With r²SCAN, we obtain for Cs2MgF4 (space group I4/mmm) a ΔE_f of -3.34 eV/atom. Calculations on Gd5Lu3O12 (space group R-3) with r²SCAN yield a ΔE_f of -3.76 eV/atom. With optB86b-vdW, we obtain for Ga3IO8 (space group P2) a ΔE_f of -1.32 eV/atom. With r²SCAN, we obtain for Y4Hf4N7 (space group P-3m1) a ΔE_f of -1.84 eV/atom.